## intermetallic FeAu [R-3m], FM
RPA@PBEsol results
remark: doubtful: it includes the strain energy of another functional's geometry
formation energy: 0.15 eV per atom